Calculated properties

With HSE06 on r2SCAN geometries, we obtain for Hf-doped ZnO (P63mc, 2.78% of Zn sites substituted, 1.2×10²¹ cm⁻³) (without spin-orbit coupling, periodic arrangement of neutral dopant atoms, undoped bulk r2SCAN cell dimensions) (remark: this method missed its lab check) a calculated electron-induced band gap change in the pristine host (jellium model, equal carrier density) of -0.243 eV, an increase in the optical gap ΔE_g,opt (undoped host, equal electron density in jellium) of 1.733 eV, an optical mass of the pristine host at the same free-electron density with compensating jellium of 0.514 m_0 and an unscreened free-carrier plasma energy of the undoped crystal with as many electrons and a uniform neutralising background of 2.51 eV.
Calculations on Ge (Fd-3m) with In on 3.12% of the Ge sites (1.4×10²¹ cm⁻³) (periodic array of neutral dopants, at the undoped r2SCAN lattice, no spin-orbit coupling, conduction band edge taken at L) with TASK on r2SCAN geometries (remark: the same calculation in HSE06 missed its lab check; the band edge that is followed isn't the host's outermost in this method) yield a calculated bandgap shift of the undoped host with the same number of holes and a uniform compensating background of 0.017 eV.